Computed values

formula  case  theory  remark  molecular adsorption energy (negative if bound) [eV]
amorphous SiO2 with 4.1 OH/nm²  bis(N,N'-diisopropylacetamidinato)manganese adsorbed on a full inhibitor layer of (dimethylamino)trimethylsilane (bound by SiMe3(NMe2) + H* → SiC3H9* + C2H7N; 2.8 per nm²), 1.45 nm² supercell  HSE06-D3(BJ)//r2SCAN+rVV10  not checked against measurements; one patch of a glass that a learned potential made; the slab has a lower form  -0.93
clean TiN (100) facet  H2 adsorbed on a full inhibitor layer of trimethoxy(phenyl)silane (bound by SiPh(OMe)3 → SiC8H11O2* + CH3O*; 1.1 per nm²), 1.78 nm² supercell  RPBE//r2SCAN+rVV10  r2SCAN+rVV10 missed its lab check on layers' densities and losses  0.01